| Formula | Symmetry | System | Functional | MLIP-BTE ⟨κ_lat⟩ at 100 K [W m⁻¹ K⁻¹] | MLIP-BTE lattice thermal conductivity κL in the best-conducting direction at 100 K [W m⁻¹ K⁻¹] | Lowest principal lattice thermal conductivity (LTC) at 100 K from a phonon BTE calculation with a machine learning potential (MLP) [W m⁻¹ K⁻¹] | MLIP-based Boltzmann-transport lattice thermal conductivity anisotropy (highest/lowest direction) at 100 K | Direction-averaged LTC in the isotopically pure limit at 100 K (MLP-based phonon BTE) [W m⁻¹ K⁻¹] | Mean ratio of phonon linewidth to phonon frequency at 100 K from the Boltzmann equation with MLIP force constants [%] |
|---|---|---|---|---|---|---|---|---|---|
| Pt1 Si1 Ti1 | #216 | temperature: 100 | Boltzmann equation in PET-MAD, on a structure that the potential relaxed and DFT didn't | 215.77 | 215.77 | 215.77 | 1.00 | 238.91 | 0.09 |